First-principles data

Ti2Al2RbCsO8 [P-4], temperature: 1200 by PET-MAD → mean αL (300–1200 K) from uMLIP molecular dynamics 2.9 ppm/°C, largest minus smallest linear CTE along the crystallographic axes (300 to 1200 K, molecular dynamics with a foundation potential) 0.2 ppm/°C
SnPtLu [F-43m], temperature: 1200 by PET-MAD → mean αL (300–1200 K) from uMLIP molecular dynamics 13.3 ppm/°C, largest minus smallest linear CTE along the crystallographic axes (300 to 1200 K, molecular dynamics with a foundation potential) 0.0 ppm/°C